First-principles data

## tetragonal AlNiMn2 (I-4m2)
DFT-r2SCAN results
ε_1 at 633 nm: 6.3
imaginary part of the dielectric constant at a wavelength of 633 nm: 22

## tetragonal SnPd12Sc3 (P4/mmm)
DFT-r2SCAN results
ε_1 at 633 nm: 12
imaginary part of the dielectric constant at a wavelength of 633 nm: 24

## ZrNi4Ag (F-43m)
DFT-r2SCAN results
ε_1 at 633 nm: -12
imaginary part of the dielectric constant at a wavelength of 633 nm: 22

## orthorhombic Zn5Pd6Hf (Cmmm)
DFT-r2SCAN results
ε_1 at 633 nm: 0.27
imaginary part of the dielectric constant at a wavelength of 633 nm: 20

## tetragonal Zn3Ag2Hf (P4/mmm)
DFT-r2SCAN results
ε_1 at 633 nm: -15
imaginary part of the dielectric constant at a wavelength of 633 nm: 11

## tetragonal Pt2PdMg3 (P4/mmm)
DFT-r2SCAN results
ε_1 at 633 nm: -10
imaginary part of the dielectric constant at a wavelength of 633 nm: 14

## hexagonal ScYGe (P-62m)
DFT-r2SCAN results
ε_1 at 633 nm: 8.6
imaginary part of the dielectric constant at a wavelength of 633 nm: 15

## tetragonal ZnVLa2N (P4/mmm)
DFT-r2SCAN results
ε_1 at 633 nm: 0.25
imaginary part of the dielectric constant at a wavelength of 633 nm: 19

## tetragonal Sn2AsSe (I41/amd)
r2SCAN+rVV10 results
ε_1 at 633 nm: 7.8
imaginary part of the dielectric constant at a wavelength of 633 nm: 40

## orthorhombic Ga3IrHf3 (Cmcm)
DFT-r2SCAN results
ε_1 at 633 nm: -2.2
imaginary part of the dielectric constant at a wavelength of 633 nm: 19

## tetragonal SnGa4Zn3Ca2 (P-4m2)
DFT-r2SCAN results
ε_1 at 633 nm: 4.3
imaginary part of the dielectric constant at a wavelength of 633 nm: 27

## hexagonal Co12Mg2P7 (P-6)
DFT-r2SCAN results
ε_1 at 633 nm: 1.5
imaginary part of the dielectric constant at a wavelength of 633 nm: 24

## hexagonal AlPdLu (P-62m)
DFT-r2SCAN results
ε_1 at 633 nm: -2.3
imaginary part of the dielectric constant at a wavelength of 633 nm: 13

## rhombohedral bismuth antimonide (BiSb) (R3m)
r2SCAN+rVV10 results
ε_1 at 633 nm: -15
imaginary part of the dielectric constant at a wavelength of 633 nm: 55

## tetragonal InZnYCa (P4mm)
DFT-r2SCAN results
ε_1 at 633 nm: 2.8
imaginary part of the dielectric constant at a wavelength of 633 nm: 21

## orthorhombic Sn2Pd5Sr (Immm)
DFT-r2SCAN results
ε_1 at 633 nm: -7.6
imaginary part of the dielectric constant at a wavelength of 633 nm: 18

## orthorhombic SnYGe (Cmcm)
DFT-r2SCAN results
ε_1 at 633 nm: -1.9
imaginary part of the dielectric constant at a wavelength of 633 nm: 17

## tetragonal BiAg3Pd4 (I4/mmm)
DFT-r2SCAN results
ε_1 at 633 nm: -6.3
imaginary part of the dielectric constant at a wavelength of 633 nm: 16

## monoclinic W6TaTi2 (C2/m)
DFT-r2SCAN results
ε_1 at 633 nm: -1.7
imaginary part of the dielectric constant at a wavelength of 633 nm: 25

## YAg2Ga2 (I4/mmm)
DFT-r2SCAN results
ε_1 at 633 nm: -7.2
imaginary part of the dielectric constant at a wavelength of 633 nm: 9.4

## tetragonal AlTiHf2N (P4/mmm)
DFT-r2SCAN results
ε_1 at 633 nm: 9.7
imaginary part of the dielectric constant at a wavelength of 633 nm: 17

## tetragonal Ru2CaSiAs (I4mm)
DFT-r2SCAN results
ε_1 at 633 nm: 6.5
imaginary part of the dielectric constant at a wavelength of 633 nm: 18

## orthorhombic In2Au3Ge (Cmc21)
DFT-r2SCAN results
ε_1 at 633 nm: -27
imaginary part of the dielectric constant at a wavelength of 633 nm: 20

## monoclinic Cu2As2Se5 (C2/m)
r2SCAN+rVV10 results
ε_1 at 633 nm: 5.6
imaginary part of the dielectric constant at a wavelength of 633 nm: 8.6

## orthorhombic IrNi2Y6 (Immm)
DFT-r2SCAN results
ε_1 at 633 nm: 0.45
imaginary part of the dielectric constant at a wavelength of 633 nm: 22

## PtS-type platinum(II) oxide
DFT-r2SCAN results
ε_1 at 633 nm: 11
imaginary part of the dielectric constant at a wavelength of 633 nm: 2.8

## orthorhombic Cu10ScSr (Pmmm)
DFT-r2SCAN results
ε_1 at 633 nm: -7.6
imaginary part of the dielectric constant at a wavelength of 633 nm: 11

## TiCrGe (P-62m)
DFT-r2SCAN results
ε_1 at 633 nm: 7.4
imaginary part of the dielectric constant at a wavelength of 633 nm: 27

## tetragonal Ga5PtHf (P4/mmm)
DFT-r2SCAN results
ε_1 at 633 nm: -5.1
imaginary part of the dielectric constant at a wavelength of 633 nm: 25

## Zr2CuIn (P4/mmm)
DFT-r2SCAN results
ε_1 at 633 nm: -1.6
imaginary part of the dielectric constant at a wavelength of 633 nm: 14

## tetragonal AuNbTi2N (P4/mmm)
DFT-r2SCAN results
ε_1 at 633 nm: 2.2
imaginary part of the dielectric constant at a wavelength of 633 nm: 28

## hexagonal Al3AuRhNiZr3 (P-6)
DFT-r2SCAN results
ε_1 at 633 nm: 2.1
imaginary part of the dielectric constant at a wavelength of 633 nm: 24